DFT results

Formula & Theory & Remark & ΔE relative to P31c [meV/atom] \\
\hline
spinel silicon nitride & rSCAN & doubtful: it includes the strain energy of another functional's geometry & 160.2 \\